Calculations on a defect pair of substitutional bismuth and substitutional platinum in diamond cubic Si (total magnetization (μB): 0 for q = +1, 1 for q = 0) with r2SCAN (remark: the spin is unsure; from an extrapolated curve; such values missed their lab check) yield a relaxation energy (charge 0, from the geometry of charge +1) of 0.16 eV and a Huang Rhys factor (charge 0, from the geometry of charge +1) of 14. With HSE06, we obtain for Si on C's site next to interstitial H in 4H-SiC [P63mc] (on the quasi-cubic site of C, net spin 1 μB at charge 0 and 0 μB at charge -1, in a metastable form at charge 0) (remark: one charge is never the lowest (negative U); such values missed their lab check) a relaxation energy (charge 0, from the geometry of charge -1) of 0.31 eV, a Huang Rhys factor (charge 0, from the geometry of charge -1) of 4.9, an effective phonon energy (charge 0, along the 0/-1 configuration coordinate) of 54 meV, a relaxation energy (charge -1, from the geometry of charge 0) of 0.35 eV, a Huang Rhys factor (charge -1, from the geometry of charge 0) of 5.1 and an effective phonon energy (charge -1, along the 0/-1 configuration coordinate) of 59 meV.